Simulation summary

crystal, space group, method, result
tetragonal V2MgO4, "I-4, #82", r²SCAN+U, total magnetic moment per atom 0.57 Bohr magnetons per atom
Cs2PbHgCl6, P21/c, r²SCAN+rVV10, formation enthalpy -1.66 eV atom⁻¹